According to r²SCAN+rVV10//rev-vdW-DF2, CHCHNH* → CHCHN* + H* on Co/Si-terminated CoSi2(110) (remark: not checked against measurements) has a reaction energy (each species adsorbed separately) of 0.31 eV.
According to r²SCAN, the bound Ar–vacancy pair, with the vacancy on the W site, in hexagonal tungsten carbide in P-6m2 (Ar with 6 C and 7 W neighbors) has a shortest Ar-C distance of 2.33 Å, a shortest Ar-W distance of 2.51 Å and a distance of Ar from the nearest ideal W site (a vacated one) of 0.30 Å.
According to r²SCAN, an indium substitutional on hafnium in orthorhombic hafnium oxide in Pca21 (M_tot = 1 μ_B at q = 0, M_tot = 0 μ_B at q = -1) (remark: the same atoms are lower as another defect; the host itself traps this carrier about as well; this method missed its lab check) has a transition level above valence band (0/-1) of 0.03 eV and a transition level below conduction band (0/-1) of 4.90 eV.
According to r²SCAN, As on Si's site next to interstitial H in 4H-SiC in P63mc (on the quasi-cubic site of Si, net spin 1 μB at charge +1 and 0 μB at charge 0, in a metastable form at charge 0) (remark: one charge is never the lowest (negative U)) has a mass-weighted displacement ΔQ between the charge states (+1/0) of 1.35 amu^½ Å and a largest displacement of an atom between the charge states (+1/0) of 0.25 Å.
At the r²SCAN level, a Ga atom (bonded to 4 O; to 5 O without the defect; 2.49 Å from the defect) at an O vacancy (charge 0; the missing O was bonded to 2 In, 1 Ga and 1 Zn; nearest metals Zn at 1.7 Å, In at 2.1 Å, In at 2.1 Å, Ga at 2.5 Å and In at 3.3 Å) in amorphous In-Ga-Zn oxide (In:Ga:Zn = 1:2:1) (remark: such values missed their lab check; a learned potential made the glass) shows a quadrupole coupling C_Q of ⁷¹Ga of 12.0 MHz and a field-gradient asymmetry η of 0.46.
According to r²SCAN + transition-state theory, hydrogen interstitial defect in a-Ga-Zn-O, Ga/Zn = 1/1 (162-atom supercell, sample 4) (remark: a learned potential made the glass; not checked against measurements) has a ratio of the proton's diffusivity to the deuteron's (at 100 °C) of 2.1 and a ratio of the proton's diffusivity to the deuteron's (at 200 °C) of 2.0.
At the r²SCAN on HSE06 geometries level, a nitrogen–manganese defect pair (N_i–Mn_Ga) in α-gallium nitride (charge +1, spin 2, about Cs symmetry, nucleus: Ga with 4 N at 1.89 to 1.91 Å, 3.54 Å from the atom with the most spin) (remark: a state with opposed spins is lower; not HSE06's ground state) shows a quadrupole coupling eQVzz/h of ⁶⁹Ga of 34.1 MHz and a net spin on the atom (in its Voronoi cell) of -0.006 electrons.
At the CCSD(T) with measured sublimation enthalpies and rev-vdW-DF2's formation energy of the solid level, the reaction Ti(N(CH3)2)4(g) + 6 SiH2Cl2(g) → TiSi2(s) + 4 SiHCl3(g) + 4 CH3NCH2(g) + 6 H2(g) shows a reaction enthalpy at 298 K of 3.56 eV.
At the r²SCAN+rVV10 level, hydroxylated tetragonal SrTiO3(001) (SrO termination, reconstructed) with Sr-Sr bridging OH and lattice OH, after replacing 1.7 OH per nm² with Cl (periodic surface cell, 1.21 nm² in area) shows a shift of the vacuum level from the unmodified surface (against the potential deep in the slab) of 1.41 eV.
According to HSE06 (partly with r²SCAN force constants) + T-matrix, nickel in an interstitial position in zinc-blende GeSi in F-43m (ordered model, charge q = 0) (remark: not checked against measurements; the real, disordered material conducts heat much less well; rough, as an atom is too loosely held to be harmonic) has a lowest resonant phonon-scattering frequency (sharp or broad, from the scattering phase shifts) of 1.6 THz.
According to HISS, a Si₂Ge-back-bonded Ge dangling bond near the interface of SiO2 with strain-free Si0.75Ge0.25(001) (0.9 Å into the Si0.75Ge0.25 from interface 1, total charge 0, reaction: Ge• + H2O → Ge-OH + H) (remark: one path at one site in one model; the released atom ends up bonded, not free; an end point may not be fully relaxed; not checked against measurements) has an energy of the initial state relative to the neutral dangling bond alone and H2O in the gas of 0.30 eV, an energy of the transition state relative to the neutral dangling bond alone and H2O in the gas of 1.27 eV and an energy of the final state relative to the neutral dangling bond alone and H2O in the gas of 0.43 eV.
According to r²SCAN + Landauer transport, H solute at the fcc Ir Σ7 (321)[-111] STGB (interstitial, 3.62 solute atoms/nm²) (remark: this method missed its lab check on pure metals' clean boundaries; may not be converged) has a specific resistance added to the clean boundary's of -0.054 fΩ m², a specific resistance of 0.701 fΩ m², a mean electron reflection probability of 58.4 % and a Landauer conductance per area of 0.8335 ×10¹⁵ S/m².
At the RPBE//rev-vdW-DF2 level, the reaction Rh(acac)(CO)2* + O* → Rh(CH3C(O)CHC(CH2)O)(CO)2* + OH* on Rh(100) (acac: acetylacetonate) (remark: this method puts whole depositions too far uphill) shows a reaction energy (each species adsorbed separately) of -0.13 eV.
According to HSE06 on r²SCAN geometries, an O atom (bonded to 4 In; 3.88 Å from the defect) at interstitial H (charge +1; as a hydroxyl; nearest metals In at 2.5 Å, In at 2.6 Å, In at 2.7 Å, In at 2.8 Å and In at 2.9 Å) in In2O3 (amorphous) (remark: such values missed their lab check; a learned potential made the glass) has a quadrupole coupling C_Q of ¹⁷O of 2.78 MHz.
At the HSE level, an O vacancy near the o-Hf0.5Zr0.5O2(100)/a-Al2O3 interface (3.4 Å from interface 1 in a-Al2O3, coordinated by 3 Al) (remark: one site in one model) shows a net spin moment (charge state 0) of 0.00 μB and a shortest distance across the vacancy, Al-Al (charge state 0) of 2.56 Å.
At the LC-ωPBE-D3(BJ)/SMD//B3LYP-D4 level, the aqueous cleavage of the Si-Ge bond of Si(OH)F2-GeH3 (a cluster model of SiGe) by HF2⁻ (3 further explicit waters, etchant at 1 mol/L, associative path) (remark: this method missed its lab check; ωB97M-V's barriers for Ge and SiGe are far above those from measured etch rates) shows a Gibbs energy barrier at 25 °C (largest rise from the reactants or any minimum reached first) of 62.6 kJ/mol and a log10 of the Eyring rate per bond in s⁻¹ (25 °C, 1 mol/L of etchant) of 1.8.
According to HSE06 on r²SCAN geometries, a Zn atom (bonded to 4 O; to 3 O without the defect; 2.40 Å from the defect) at interstitial H (charge -1; as a hydroxyl; nearest metals Zn at 2.3 Å, Zn at 2.4 Å, Zn at 2.4 Å, In at 2.7 Å and Zn at 2.8 Å) in a-InZnO (In:Zn = 1:3) (remark: such values missed their lab check; a learned potential made the glass; it may ionize in a larger cell; metals trap two of the electrons, and in HSE06 such forms are almost never as stable as charge +1; includes a lasting rearrangement of the glass) has a quadrupole coupling C_Q of ⁶⁷Zn of 30.1 MHz.
According to PBEsol on r²SCAN geometries, Fe migration by the vacancy mechanism in ScAl in Pm-3m (on Al's site, paired with a vacancy of Al) (remark: the same calculation in r2SCAN missed its lab check; the whole cell distorts, so it may depend on the cell's size; an upper bound) has an activation energy of diffusion at a fixed vacancy concentration of 2.61 eV.
At the r²SCAN+rVV10 level, the reaction Si-CH3 + H2S → Si-SH + CH4 of one molecule with one Si-CH3 bond in OSG network (SiCOH) of composition Si30C10O55H30 with a third as many CH3 groups as silicon atoms (TS structure, single representative site, starting from Si-C length 1.83 Å, attacked Si coordination 3 O + 1 C, leaving C coordination 3 H + 1 Si, angles at C of 110, 111 and 112 deg to the bond) (remark: the glass is a bond-switching model) shows a Bader charge of the attacked Si of 3.12 e, a Bader charge of the leaving C of -0.56 e, a Bader charge of the molecule's S of -0.46 e and a Bader charge of the transferred H of 0.14 e.
At the r²SCAN molecular dynamics level, a lattice S atom given an initial recoil energy in molybdenum disulfide (2H polytype, 3-fold Mo-coordinated, 150-atom supercell at 0 K, r2SCAN+rVV10 lattice constants, recoil ~3° off a bond axis, pointing away from that neighbour, 98° from the nearest bond direction, 133° from the c axis, impact parameter 0.2 Å to the S atom 4.8 Å ahead, single trajectory at a 9.09 eV recoil) shows a distance of the struck atom from its site (at 445.94 fs) of 4.06 Å.
At the DLPNO-CCSD(T)/CBS//B3LYP-D4 plus ωB97M-V/SMD solvation level, aqueous Si-O scission with OH⁻ as the etching species (Si(OH)F2-OSiH3 cluster for SiO2) (no extra explicit H2O, [etchant] = 1 M, associative mechanism) (remark: this method missed its lab check; the change with temperature is unreliable; with so few waters the barrier may be far off) shows a log10 of the Eyring rate per bond in s⁻¹ (80 °C, 1 mol/L of etchant) of 1.4.
According to ωB97M-V//r²SCAN+rVV10, the ligand transfer F* + HCOOH → HCOO* + HF, which hands HCOO to a top Hf atom (originally bonded to 6 F) on HfF4(100) slab (periodic surface cell, 1.52 nm² in area) (remark: not checked against measurements) has an adsorption energy before reaction (negative if bound) of -1.73 eV, a reaction energy (from the separated reactants to the adsorbed products, before desorption) of -1.15 eV and a reaction energy (from the separated reactants to the separated products, in the surface's lowest form found) of -0.56 eV.
According to transition-state theory on RPBE with r²SCAN+rVV10's prefactor, a single Au adatom at a close-packed step of Al(100) (remark: the same calculation in r2SCAN+rVV10 missed its lab check on barriers; the prefactor is assumed, and may be tenfold off) has a rate per path of descending the step by exchange (25 °C) of 57 s⁻¹, a rate per path of descending the step by exchange (100 °C) of 8000 s⁻¹, a rate per path of descending the step by exchange (250 °C) of 2.2e+06 s⁻¹ and a rate per path of descending the step by exchange (400 °C) of 5e+07 s⁻¹.
At the r²SCAN level, cubic nickel monoaluminide in Pm-3m (sheared along [100] on (001), cell otherwise free to relax) (remark: past the first instability in r2SCAN) shows a true shear stress (at 19.2% shear strain) of 20.9 GPa, a true shear stress (at 21% shear strain) of 21.5 GPa, a true shear stress (at 22.3% shear strain) of 21.6 GPa, a true shear stress (at 24.5% shear strain) of 21.2 GPa and a true shear stress (at 28% shear strain) of 20.6 GPa.